First-principles data

clean (010) surface of β-Ga2O3, Ge atom (in GeH3; bonded to 3 H, and to O of the surface) of reacted GeH4 (split into GeH3 (on O) and H (on Ga)), at a coverage of 0.73/nm²; r2SCAN+rVV10 (remark: the surface is metastable, as it has a lower form; other products may be lower); shortest bond length Ge-H 1.52 Å; longest bond length Ge-H 1.53 Å; bond length Ge-O (to the surface) 1.82 Å; height above the adsorbate-free surface's top heavy atom 1.6 Å